r²SCAN molecular dynamics run on bare silicon (100) with p(2×2) dimer buckling, one impact of a neutral 15 eV Ar atom, incident along the normal, aimed at a point 0.1 Å from the middle of the widest gap between the top atoms, on a line that passes 2.00 Å from Si 1.4 Å below the top and 0.10 Å from Si 2.7 Å below the top, slab at 0 K, depths below the host's highest atom, negative above it (remark: one trajectory, not a mean) finished: gain in potential energy (at 671.7 fs) = 4.34 eV